First-principles data

Calculations on a substitutional vanadium impurity at the aluminum site in Al<sub>7</sub>BN<sub>8</sub> (Cm) (an ordered alloy, on the 4b site with 4 N neighbours at a mean 1.90 Å) with DD-RSH-CAM (remark: less sure for a partly filled d or f shell; a charge may not be stable; the carriers may be the host's own; this method missed its lab check) yield a (-3/-4) level's depth below the conduction band minimum of 0.04 eV. Calculations on a single Co atom adsorbed on the Pt(111) surface at a biaxial tensile strain of 1.5% with PBEsol yield a nearest-neighbor Pt distance at the lowest-energy site of 2.34 Å, a h<sub>ad</sub> at the global-minimum site (zero at the clean surface's outermost atom) of 1.55 Å, a Bader charge in the most favourable adsorption site of 0.49 e, an absolute Hirshfeld spin moment of the adatom at its most stable site of 2.16 μ_B and a ΔE<sub>hcp</sub>-fcc of 0.036 eV. With ωB97X-D3(BJ), we obtain for the transition state of the gas-phase protolysis TaCp(CO)4 + PH3 → Ta(PH2)(CO)4 + CpH (singlet path) a magnitude of the imaginary vibrational frequency of 1112 cm-1 and a Hirshfeld charge of the first reactant fragment of -0.02 e. Calculations on H<sub>3</sub>PO<sub>4</sub>-induced splitting of Al(OH)F(H<sub>2</sub>O)-OAl(OH)<sub>2</sub>(H<sub>2</sub>O) (Al<sub>2</sub>O<sub>3</sub> model cluster) at its Al–O bond under aqueous conditions (3 further explicit waters, etchant at 1 mol/L, a path on which the metal first binds the new group) with ωB97M-V/SMD//B3LYP-D4 (remark: this method missed its lab check; includes the metal's uptake of water; the metal may hold too few waters; forms with a further bridge, which can be much lower, were left out) yield a ΔG of the reactant complex vs. separated reactants (25 °C) of -57.4 kJ mol⁻¹, an activation free energy from the separated reactants to the first transition state (Al–O bond formation) at 25 °C of -23.3 kJ mol⁻¹, a ΔG(INT) relative to isolated reactants (bond unbroken, new metal-bound group other than H₂O, T = 25 °C) of -84.8 kJ mol⁻¹, a Gibbs free energy of TS2 (Al–O bond cleavage) relative to the separated reactants at 25 °C of -23.7 kJ mol⁻¹ and a Gibbs energy ΔG of the post-reactive complex relative to the reactants at infinite separation (25 °C) of -72.1 kJ mol⁻¹. Calculations on a substitutional iron impurity at the zirconium site (Fe<sub>Zr</sub>) in ordered Hf<sub>0.5</sub>Zr<sub>0.5</sub>O<sub>2</sub> (P-1) (an ordered alloy, in the growth that favours it most, with chemical potentials relative to the elements of -2.59 eV for Fe and -9.04 eV for Zr) with r2SCAN with HSE06 band edges (remark: not converged with the cell's size; not checked against measurements) yield a defect formation energy ΔH<sub>D</sub>,q (q = -3, E<sub>F</sub> = E<sub>V</sub>) of 12.53 eV. Calculations on the reaction H2Se(g) → SeH* + H* (dissociative adsorption; SeH goes to the Si adatom and H to the Si rest atom) at an adatom and the nearest rest atom (bare Si and bare Si) on clean Si(111)-2×2 with adatoms (1.54 nm² cell) with HSE06-D3(BJ)//r2SCAN+rVV10 (remark: not checked against measurements; its electronic state is in doubt; the surface has already gained unpaired spins) yield an energy of adsorption before reaction, with negative values for bound states of -0.58 eV. With DD-RSH-CAM, we obtain for Er on Be's site in wurtzite BeO (P63mc) a shortest Er–O bond length, q = -2 of 2.09 Å, a magnitude of the Er displacement from its lattice site for defect charge -2 of 0.45 Å, a shortest Er–O bond length, q = -3 of 2.08 Å, a magnitude of the Er displacement from its lattice site for defect charge -3 of 0.43 Å, a shortest Er–O bond length, q = -5 of 2.09 Å and a magnitude of the Er displacement from its lattice site for defect charge -5 of 0.34 Å. Calculations on the 10 non-hydroxyl O atoms (those within 4 Å of the defect) at interstitial H (charge -1; as a hydroxyl; nearest metals Ga at 2.4 Å, In at 2.5 Å, In at 2.7 Å, In at 2.7 Å and In at 2.8 Å) in amorphous indium-gallium oxide (2:1 In:Ga) with r2SCAN (remark: not checked against measurements; a learned potential made the glass; metals trap two of the electrons, and in HSE06 such forms are almost never as stable as charge +1; without the cell's charged background, about 0.2 eV higher per unit of positive charge) yield a mean initial-state O 1s core-level shift (CLS) in binding energy vs. the same atoms without the defect of -0.11 eV. With rev-vdW-DF2, we obtain for an ordered monolayer of the carboxylic acid C12H22O2 (R-COOH → RCOO* + ½ H2, R = undec-10-enyl) on bare NiAl(110) surface (3.46 molecules per nm², 2 per cell) a number of gauche dihedrals in the tail chains of 0 per cell, a number of adsorbate–surface bonds averaged over the molecules of 2 per molecule and an average O–Al bond length (molecule–surface) of 1.90 Å. Calculations on *SiF2I2 → *SiFI2 + *F on the Co/Si-terminated CoSi2(110) facet with RPBE//rev-vdW-DF2 (remark: the path may rise further; only an estimate, as no saddle converged; the reactant is unbound in this method, so this means little) yield an activation energy (E<sub>a</sub>) relative to the adsorbed reactant state of 0.11 eV. Calculations on the dissociation of adsorbed MoO<sub>2</sub>Cl<sub>2</sub> into adsorbed MoOCl<sub>2</sub> and O on Si-precovered Mo(321) (5.4 Si atoms per nm²) (1.11 nm² cell) with rev-vdW-DF2 (remark: this method missed its lab check on clean surfaces' barriers) yield an apparent activation barrier, referenced to the gas-phase reactant of -3.56 eV and a transition-state energy relative to that on the clean surface, both referenced to the gas phase of 2.33 eV. Calculations on a C atom (bonded to 3 H and N; one of 2 alike) of intact adsorbed SiMe3(NMe2) on bare (111)-oriented palladium surface (coverage 0.95 per nm²) with r2SCAN on r2SCAN+rVV10 geometries yield a Q<sub>Bader</sub> of C (ground state) of 0.26 e, a QTAIM charge of C in the presence of the core hole, including the hole's charge of -0.80 e and an extra electrons in the adsorbate's Bader volumes with the core hole relative to the ground state (overestimate of charge transfer) of 0.42. With r2SCAN, we obtain for substitutional beryllium (Be<sub>Ge</sub>) in diamond-cubic Ge (Fd-3m) (at the measured lattice, charge -2, Td symmetry, local vibrational mode: the only one, 3-fold degenerate) a harmonic vibrational wavenumber of 530 cm-1 and a harmonic vibrational frequency (64-site supercell, single k-point) of 545 cm-1. Calculations on Sc replacing one Si atom at a depth of 3.5 Å in Ni-terminated δ-Ni<sub>2</sub>Si(100) (axes b < a < c) with rev-vdW-DF2 (remark: this method missed its lab check on pure metals; the clean slab may be magnetic) yield a substitution energy of Sc for Si relative to bulk Sc and bulk Si of 0.78 eV. Calculations on an ordered alloy formed by replacing 1 out of every 8 P atoms with N in InP (F-43m) (neutral In8P7N cell of symmetry F-43m, in tension along [111], other stresses relaxed) with r2SCAN yield a transverse strain perpendicular to the loading direction and to [1-10] at 1% tensile strain of -0.2 %, a transverse strain perpendicular to the loading direction and to [1-10] at 2.5% tensile strain of -0.6 %, a transverse strain perpendicular to the loading direction and to [1-10] at 5% tensile strain of -1.0 %, a transverse strain perpendicular to the loading direction and to [1-10] at 7.5% tensile strain of -1.5 %, a transverse strain perpendicular to the loading direction and to [1-10] at 8.8% tensile strain of -1.6 % and a transverse strain perpendicular to the loading direction and to [1-10] at 10% tensile strain of -1.7 %. With RPBE//r2SCAN+rVV10, we obtain for the ligand transfer F* + Hhfac → hfac* + HF, which hands hfac to a top Ga atom (originally bonded to 5 F) on fivefold site of GaF<sub>3</sub>(01-12) (2.01 nm² cell) (remark: not checked against measurements) an energy of adsorption before the reaction step (negative if bound) of -0.06 eV, a reaction energy ΔE = E(separated products) − E(separated reactants) of 0.70 eV, an energy of reaction from the isolated reactants to the adsorbed products, without desorption of 0.65 eV and an energy to desorb the gaseous product of 0.05 eV. With PBE0-D3(BJ)//ωB97X-D3(BJ), we obtain for electron-impact cracking of Co(CF<sub>3</sub>)(CO)<sub>4</sub> gas to Co(CO)<sub>4</sub>⁺ + CF<sub>3</sub> + 2e⁻ (remark: not checked against measurements; a ground state's spin is unsure) a thermochemical threshold at 0 K of 9.31 eV. Calculations on a Ga atom (with a share of the trapped electrons; neighbours O at 1.88, 2.06, 2.07 and 2.12 Å; nearest metal Zn at 2.47 Å; 1.58 Å from the defect) at an O vacancy (charge 0; the missing O was bonded to 1 Ga and 2 Zn; nearest metals Zn at 1.3 Å, Ga at 1.6 Å, Zn at 2.2 Å, Zn at 3.4 Å and Ga at 3.4 Å) in amorphous gallium-zinc oxide (1:2 Ga:Zn) with HSE06 on r2SCAN geometries (remark: such values missed their lab check; a learned potential made the glass) yield a C_Q(⁷¹Ga) of -23.5 MHz and an EFG tensor asymmetry of 0.56. Calculations on H<sub>3</sub>PO<sub>4</sub>-induced splitting of Ge(OGeH<sub>3</sub>)(OH)<sub>2</sub>-OGeH<sub>3</sub> (GeO<sub>2</sub> model cluster) at its Ge–O bond under aqueous conditions (3 further explicit waters, etchant at 1 mol/L, associative path) with ωB97M-V/SMD//B3LYP-D4 (remark: this method missed its lab check) yield a gas-phase electronic term ΔE‡_gas of the Gibbs energy of activation at 25 °C of -162.5 kJ mol⁻¹, a continuum solvation term of the activation Gibbs energy ΔG‡ at 25 °C of 114.2 kJ mol⁻¹, a zero-point correction to the Gibbs free energy barrier at 25 °C of 13.6 kJ mol⁻¹, a thermal contribution to the activation enthalpy (excluding zero-point energy) at 25 °C of -5.6 kJ mol⁻¹ and an entropy correction (-TΔS) to the Gibbs activation energy at 25 °C of 70.4 kJ mol⁻¹. Calculations on a substitutional sodium impurity at the aluminum site (Na<sub>Al</sub>) in ordered In<sub>0.125</sub>Al<sub>0.875</sub>N (Cm) (an ordered alloy, on the 2a site with 4 N neighbours at a mean 1.91 Å, with the pure elements as reservoirs) with HSE06 (remark: not checked against measurements) yield a midgap formation energy of 5.66 eV, a stable charge state q at midgap E<sub>F</sub> of -2 e, a defect formation energy ΔH<sub>D</sub>,q (q = +1, E<sub>F</sub> = E<sub>V</sub>) of 6.91 eV, a defect formation energy ΔH<sub>D</sub>,q (q = 0, E<sub>F</sub> = E<sub>V</sub>) of 7.42 eV, a defect formation energy ΔH<sub>D</sub>,q (q = -1, E<sub>F</sub> = E<sub>V</sub>) of 8.52 eV and a defect formation energy ΔH<sub>D</sub>,q (q = -2, E<sub>F</sub> = E<sub>V</sub>) of 10.20 eV. With HSE06, we obtain for the N_O defect in a-Ga-Zn-O (Ga/Zn = 1/1) (at an O site originally bonded to Ga at 1.85 Å, Ga at 1.86 Å, Ga at 1.87 Å, Fermi level at the conduction band minimum, against ½N2 and ½O2) (remark: a learned potential made the glass; not checked against measurements, and a related check on crystals missed; a single hole may be bound too weakly; one site in one model) a formation energy in charge state 0 of 4.79 eV. With harmonic transition-state theory on RPBE//rev-vdW-DF2, we obtain for the reaction Ru(CH2CHCHCH2)(PhEt)* → Ru(CH2CHCHCH2)* + PhEt* on Ru(0001) precovered with 5.0 O per nm² (1.59 nm² cell, PhEt: ethylbenzene) (remark: a pose with a barely broken bond is lower; an adsorbed state may be short-lived; may be too fast, as any rise to the separated fragments isn't counted; the reactant is unbound in this method, so this means little) a log10(k<sub>1</sub>/s⁻¹), forward step, T = 200 °C of 12.0, a log10(k<sub>1</sub>/s⁻¹), forward step, T = 300 °C of 12.2 and a log10(k<sub>1</sub>/s⁻¹), forward step, T = 400 °C of 12.3. Calculations on a surface Hf atom (bonded to 6 O, and to N of the adsorbate; 1.9 Å below the adsorbate-free surface's top heavy atom) beside intact adsorbed Hf(NEtMe)4 on hydroxylated monoclinic (-111) HfO<sub>2</sub> with surface densities of 2.3 × 10¹⁴ cm⁻² terminal OH, 2.3 × 10¹⁴ cm⁻² bridging OH and 2.3 × 10¹⁴ cm⁻² H<sub>2</sub>O (coverage 0.76 per nm²) with PBEsol ΔSCF on r2SCAN+rVV10 geometries (remark: its lab check passed, but had no case like this; at best metastable, as a reacted form is lower; a bond of the surface opens; less sure for a transition metal in a compound) yield a ΔBE(Hf 4f7/2) vs. the substrate peak of 0.08 eV. Calculations on a substitutional lanthanum impurity at the gallium site (La<sub>Ga</sub>) in alpha-Ga<sub>2</sub>O<sub>3</sub> (R-3c) (neutral, La relaxed off the site, 1e20 defects/cm³) with PBEsol (partly with r2SCAN force constants) + T-matrix and Boltzmann transport (remark: the same calculation in r2SCAN missed its lab check; the change in the bonds probably reaches beyond the atoms calculated) yield an avg. phonon-defect relaxation rate 1/τ<sub>def</sub> (f = 1.5 THz) of 1.8 ns⁻¹, an avg. phonon-defect relaxation rate 1/τ<sub>def</sub> (f = 2 THz) of 10 ns⁻¹, an avg. phonon-defect relaxation rate 1/τ<sub>def</sub> (f = 3 THz) of 110 ns⁻¹, an avg. phonon-defect relaxation rate 1/τ<sub>def</sub> (f = 4 THz) of 89 ns⁻¹, an avg. phonon-defect relaxation rate 1/τ<sub>def</sub> (f = 6 THz) of 85 ns⁻¹ and an avg. phonon-defect relaxation rate 1/τ<sub>def</sub> (f = 8 THz) of 160 ns⁻¹.